Simulation summary

hybrid DFT (HSE06) predicts that Ga3PBi2 in P4/mmm has a density of states within about 0.2 eV of the Fermi level of 0.382 states/eV per atom.
DFT (r2SCAN) gives the silver oxide Ag2O in No. 166 (+1.2% biaxial strain in the (0001) plane) a density of states within about 0.2 eV of the Fermi level of 0.640 states/eV per atom, an energy relative to the unstrained cell of 0.731 meV/atom and a mean in-plane stress, positive in tension of 0.857 GPa.
optB88-vdW predicts that NiSe2 in R-3m has a density of states within about 0.2 eV of the Fermi level of 0.613 states/eV per atom and a mean Fermi velocity of 3.575 10⁵ m/s.
TM predicts that Nb6Cr intermetallic in No. 12 (+3% biaxial strain in the (010) plane) has a density of states within about 0.2 eV of the Fermi level of 1.226 states/eV per atom.
DFT (LDA) predicts that TiOBr in No. 59 has a density of states within about 0.2 eV of the Fermi level of 0.557 states/eV per atom.
DFT (r2SCAN) gives the manganese germanide Mn7Ge in No. 225 a density of states within about 0.2 eV of the Fermi level of 0.973 states/eV per atom, a spin polarisation near the Fermi level of -61.73 % and a largest spin moment on one atom of 3.780 μB.
WC predicts that the vanadium cobalt nickel silicide V2CoNiSi2 in No. 115 has a density of states within about 0.2 eV of the Fermi level of 1.087 states/eV per atom and a largest spin moment on one atom of 0.128 μB.
DFT (LDA) gives NbNi4 intermetallic in No. 166 a density of states within about 0.2 eV of the Fermi level of 1.655 states/eV per atom, a spin polarisation near the Fermi level of -52.59 % and a largest spin moment on one atom of 0.552 μB.
r2SCAN+D3(BJ) gives 3R-TaS2 in No. 160 (+1% biaxial strain in the (0001) plane) a density of states within about 0.2 eV of the Fermi level of 0.774 states/eV per atom, a mean Fermi velocity of 2.595 10⁵ m/s, an energy relative to the unstrained cell of 3.275 meV/atom and a mean in-plane stress, positive in tension of 2.703 GPa.
DFT (r2SCAN) predicts that PtPd2Cu in P4/mmm has a density of states within about 0.2 eV of the Fermi level of 0.893 states/eV per atom, a mean Fermi velocity of 4.063 10⁵ m/s, a shear modulus (Hill average) of 57.39 GPa, a Young's modulus (Hill average) of 157.2 GPa, an elastic constant C11 of 246.9 GPa and an elastic constant C12 of 163.7 GPa.
DFT (PBEsol) gives CaLaGaSn intermetallic in No. 38 a density of states within about 0.2 eV of the Fermi level of 0.552 states/eV per atom, a mean Fermi velocity of 3.042 10⁵ m/s, a shear modulus (Hill average) of 29.48 GPa, a Young's modulus (Hill average) of 74.29 GPa, a Poisson's ratio (Hill average) of 0.260 and a longitudinal speed of sound in a polycrystal of 4.112 km/s.
DFT (LDA) gives the indium cadmium telluride In2CdTe2 in No. 11 a density of states within about 0.2 eV of the Fermi level of 0.332 states/eV per atom.
v2-sregTM gives WPt2Co in Cmcm a density of states within about 0.2 eV of the Fermi level of 0.856 states/eV per atom, a spin polarisation near the Fermi level of -40.69 % and a largest spin moment on one atom of 0.760 μB.
DFT (PBEsol) gives Pt2In intermetallic in No. 194 (at 15 GPa) a density of states within about 0.2 eV of the Fermi level of 0.293 states/eV per atom.
DFT (r2SCAN) gives V6NiGa intermetallic in No. 200 (on the lattice of Mo6NiGa) a density of states within about 0.2 eV of the Fermi level of 1.167 states/eV per atom, a spin polarisation near the Fermi level of 25.27 % and a largest spin moment on one atom of 0.497 μB.
DFT (LDA) gives MgAuBi intermetallic in No. 194 a density of states within about 0.2 eV of the Fermi level of 0.428 states/eV per atom.
DFT (r2SCAN) predicts that anti-CdI2-type Ti2O (+1% uniaxial strain along [0001], other dimensions held) has a density of states within about 0.2 eV of the Fermi level of 0.335 states/eV per atom, a mean Fermi velocity of 4.141 10⁵ m/s, an energy relative to the unstrained cell of 1.305 meV/atom and a uniaxial stress, positive in tension of 3.670 GPa.
TASK predicts that FeMn3B3C in No. 6 (+1.6% biaxial strain in the (001) plane) has a density of states within about 0.2 eV of the Fermi level of 0.331 states/eV per atom, a spin polarisation near the Fermi level of 16.25 % and a largest spin moment on one atom of 2.804 μB.
optPBE-vdW gives MnPd7 intermetallic in No. 65 a density of states within about 0.2 eV of the Fermi level of 1.502 states/eV per atom, a spin polarisation near the Fermi level of 7.56 % and a largest spin moment on one atom of 3.817 μB.
optB86b-vdW gives AsS2 in R-3m a density of states within about 0.2 eV of the Fermi level of 0.552 states/eV per atom.
DFT (r2SCAN) predicts that RuCoAg2Al6 intermetallic in No. 156 (-3.6% biaxial strain in the (10-10) plane) has a density of states within about 0.2 eV of the Fermi level of 0.339 states/eV per atom, an energy relative to the unstrained cell of 33.89 meV/atom and a mean in-plane stress, positive in tension of -9.815 GPa.
DFT (PBEsol) gives Ni3Ag intermetallic in No. 139 a density of states within about 0.2 eV of the Fermi level of 1.411 states/eV per atom, a spin polarisation near the Fermi level of -72.80 % and a largest spin moment on one atom of 0.534 μB.
DFT (PBEsol) predicts that NiRu6Al intermetallic in No. 123 (on the lattice of NiCu6Al) has a density of states within about 0.2 eV of the Fermi level of 1.079 states/eV per atom, a shear modulus (Hill average) of 167.2 GPa, a Young's modulus (Hill average) of 452.3 GPa, an elastic constant C11 of 645.5 GPa, an elastic constant C12 of 396.2 GPa and an elastic constant C13 of 477.4 GPa.
DFT (PBEsol) gives ordered Rb2K0.5Na0.5As in No. 187 (on the lattice of Rb4KNaSb2) a density of states within about 0.2 eV of the Fermi level of 0.585 states/eV per atom.